Q³ α-cristobalite SiO2(101) surface (4.9 SiOH nm⁻²), band of the bend of OH bonded to Si (mixed with the Si-O stretch of OH bonded to Si; 2 modes per cell) at the reacting site after the step O-HfI3* + H2O → O-HfI2(OH)* + HI (earlier: HfI4 binds at O-H and loses I as HI), cell area 1.6 nm²
functional: GGA-PBEsol
remark: not checked against measurements; the product may have lower forms
IR intensity per cell from the dynamic dipole normal to the surface: 110 km/mol